## TaRhTe2 [P21/c]
r2SCAN+rVV10 results
cell volume per atom: 24.2 A^3/atom